Compound	Symmetry	Method	Second-order elastic constant C44 [GPa]	Hill-averaged Poisson ratio	v_L (polycrystal) [km s⁻¹]	Polycrystalline transverse sound velocity [km s⁻¹]	Debye temperature from elastic constants [K]
GeSnTe2	P4/mmm	LDA	21.49	0.225	4.021	2.396	258.5